Calculated properties

r2SCAN+rVV10 predicts that RbK2RhCl6 (space group Pmmn) has a formation energy of -1.72 eV/atom.